Simulation summary

Task: estimate the MACE-MPA-0 (machine-learned potential) result for a neutral Ti vacancy defect (Vac_Ti) in TiCoSi (space group P4/nmm) (supercell size: 24 atoms, reference: pure elements).
Answer: ΔE_f 3.49 eV

Q: What does LDA give for neutral Si on the Ge site (Si_Ge) (site 4 of 4) in GeSiC (space group P1) (supercell size: 48 atoms, reference: pure elements) (remark: doubtful: it includes the strain energy of another functional's geometry)?
A: The ΔE_f is -0.50 eV.

Task: estimate the LDA result for neutral Ge on the Sn site (Ge_Sn) (2-fold site) in Sn2Ge2STe3 (space group Pm) (supercell size: 32 atoms, reference: pure elements) (remark: doubtful: it includes the strain energy of another functional's geometry).
Answer: ΔE_f 0.58 eV

Q: What does optB88-vdW give for neutral Ge on the Ir site (Ge_Ir) (site 1 of 3) in La2Ir4ZnGe3 (space group P-4m2) (supercell size: 30 atoms, reference: pure elements) (remark: doubtful: it includes the strain energy of another functional's geometry)?
A: The ΔE_f is 1.72 eV.

Q: What does PET-MAD-S 1.6 (machine-learned potential) give for neutral H at an interstitial site (H_i) in Nb14RuPt (space group Cmmm) (supercell size: 32 atoms, reference: pure elements)?
A: The ΔE_f is -0.49 eV.

Q: What does GAM give for neutral O at an interstitial site (O_i) in Fe6PdNi5 (space group Cmmm) (supercell size: 36 atoms, reference: pure elements) (remark: doubtful: it includes the strain energy of another functional's geometry)?
A: The ΔE_f is 2.21 eV.

Q: What does optPBE-vdW give for neutral O at an interstitial site (O_i) in Y2C electride (in the carbon-rich limit, using a cell of 36 atoms) (remark: doubtful: it includes the strain energy of another functional's geometry)?
A: The ΔE_f is -6.36 eV.

Q: What does LAK give for a neutral Ca vacancy defect (Vac_Ca) in CaGeO3 (space group R-3) (supercell size: 40 atoms, reference: pure elements) (remark: doubtful: it includes the strain energy of another functional's geometry)?
A: The ΔE_f is 9.20 eV.